Simulation summary

- γ-brass Cu₉In₄, under 7.5 GPa pressure: OFR2 DOS within ~0.4 eV of EF 0.181 states/eV per atom